Computed values

formula & space group & functional & result \\
\hline
ZnCrF$_6$ & R$\bar{3}$, No. 148 & r2SCAN+U shifted to the HSE06 gap & refractive index at 589 nm (across c) 1.68; refractive index at 589 nm (along c) 1.69 \\
(SCl$_3$)(AsF$_6$) & P2$_1$2$_1$2$_1$, No. 19 & r2SCAN+rVV10 shifted to the HSE06 gap & refractive index at 589 nm (along a) 1.62; refractive index at 589 nm (along b) 1.74; refractive index at 589 nm (along c) 1.72 \\
RbNa2AsS4 & I-42m & r2SCAN+rVV10 shifted to the HSE06 gap & refractive index at 589 nm (across c) 2.04; refractive index at 589 nm (along c) 2.01 \\
CaGe3Br8 & R-3m & r2SCAN+rVV10 shifted to the HSE06 gap & refractive index at 589 nm (across c) 2.41; refractive index at 589 nm (along c) 2.31 \\
Sr$_4$CoRuO$_8$ & Cmmm, No. 65 & r2SCAN+U shifted to the HSE06 gap & refractive index at 589 nm (along a) 2.28; refractive index at 589 nm (along b) 2.36; refractive index at 589 nm (along c) 2.28 \\
Ca$_{10}$AlTi$_8$TaSi$_{10}$O$_{50}$ & P$\bar{1}$, No. 2 & r2SCAN shifted to the HSE06 gap & refractive index at 589 nm (at 23° from a) 1.90; refractive index at 589 nm (nearly perpendicular to the ab plane) 1.91; refractive index at 589 nm (along b) 2.06 \\
SrZrF$_6$ & R$\bar{3}$m, No. 166 & r2SCAN shifted to the HSE06 gap & refractive index at 589 nm (across c) 1.52; refractive index at 589 nm (along c) 1.55 \\
CdV$_2$(P$_2$O$_7$)$_2$ & P$\bar{1}$, No. 2 & r2SCAN+U shifted to the HSE06 gap & refractive index at 589 nm (at 48° from c) 1.71; refractive index at 589 nm (at 48° from b) 1.75; refractive index at 589 nm (at 44° from c) 1.80 \\
InRuF$_6$ & C2/m, No. 12 & r2SCAN+rVV10 shifted to the HSE06 gap & refractive index at 589 nm (along b) 1.58; refractive index at 589 nm (at 38° from a) 1.66; refractive index at 589 nm (at 51° from c) 1.74 \\
ZnGa$_2$Te$_3$Se & P1, No. 1 & r2SCAN+rVV10 shifted to the HSE06 gap & refractive index at 589 nm (at 54° from b) 3.23; refractive index at 589 nm (at 41° from b) 3.40; refractive index at 589 nm (at 42° from c) 3.49 \\
Sc(NH$_3$)$_2$Cl$_3$ & P$\bar{1}$, No. 2 & r2SCAN+rVV10 shifted to the HSE06 gap & refractive index at 589 nm (at 9° from c) 1.72; refractive index at 589 nm (at 11° from a) 1.73; refractive index at 589 nm (at 38° from b) 1.74 \\
C$_{24}$H$_{22}$I$_6$S$_6$ & P$\bar{1}$, No. 2 & r2SCAN+rVV10 shifted to the HSE06 gap & refractive index at 589 nm (at 49° from b) 0.25; refractive index at 589 nm (at 14° from a) 1.66; refractive index at 589 nm (at 28° from c) 3.54 \\
EuIBr & Pnma, No. 62 & r2SCAN+rVV10 shifted to the HSE06 gap & refractive index at 589 nm (along a) 2.07; refractive index at 589 nm (along b) 2.09; refractive index at 589 nm (along c) 2.07 \\
BaCrSn$_2$Cl$_8$ & P$\bar{1}$, No. 2 & r2SCAN+U+rVV10 shifted to the HSE06 gap & refractive index at 589 nm (at 25° from a) 1.90; refractive index at 589 nm (at 34° from b) 1.93; refractive index at 589 nm (at 21° from c) 1.95 \\
CrTi$_2$O$_5$ & P$\bar{1}$, No. 2 & r2SCAN+U shifted to the HSE06 gap & refractive index at 589 nm (at 47° from b) 2.36; refractive index at 589 nm (at 25° from c) 2.44; refractive index at 589 nm (at 10° from a) 2.66 \\
Rb$_4$NpPu$_3$O$_{12}$ & Immm, No. 71 & r2SCAN shifted to the HSE06 gap & refractive index at 589 nm (along a) 2.47; refractive index at 589 nm (along b) 2.20; refractive index at 589 nm (along c) 2.35 \\
NiSn(PO$_4$)$_2$ & P2$_1$/m, No. 11 & r2SCAN+U shifted to the HSE06 gap & refractive index at 589 nm (along b) 1.73; refractive index at 589 nm (at 31° from a) 1.74; refractive index at 589 nm (at 31° from c) 1.76 \\
Cs$_2$MnI$_2$Cl$_2$ & C2/m, No. 12 & r2SCAN+U+rVV10 shifted to the HSE06 gap & refractive index at 589 nm (at 3° from a) 1.82; refractive index at 589 nm (nearly perpendicular to the ab plane) 1.86; refractive index at 589 nm (along b) 1.88 \\
C$_6$H$_{14}$N$_8$O$_4$S$_2$ & C2/c, No. 15 & r2SCAN+rVV10 shifted to the HSE06 gap & refractive index at 589 nm (at 10° from a) 1.55; refractive index at 589 nm (along b) 1.83; refractive index at 589 nm (at 18° from c) 1.96 \\
Ag$_5$(PO$_4$)Se & P4/nmm, No. 129 & r2SCAN shifted to the HSE06 gap & refractive index at 589 nm (across c) 2.67; refractive index at 589 nm (along c) 2.55 \\
IrPCl$_2$ & P3m1, No. 156 & r2SCAN shifted to the HSE06 gap + SOC & refractive index at 589 nm (across c) 2.77; refractive index at 589 nm (along c) 2.53 \\
Rb$_3$Pb$_2$NiF$_9$ & P$\bar{3}$m1, No. 164 & r2SCAN+U shifted to the HSE06 gap & refractive index at 589 nm (across c) 1.64; refractive index at 589 nm (along c) 1.65 \\
Ca$_3$Fe$_2$TiO$_8$ & P2$_1$, No. 4 & r2SCAN+U shifted to the HSE06 gap & refractive index at 589 nm (at 11° from a) 2.15; refractive index at 589 nm (along b) 2.15; refractive index at 589 nm (at 11° from c) 2.17 \\
Hf$_3$Ni$_4$Sb$_4$ & I$\bar{4}$2m, No. 121 & r2SCAN shifted to the HSE06 gap & refractive index at 589 nm (across c) 5.00; refractive index at 589 nm (along c) 5.37 \\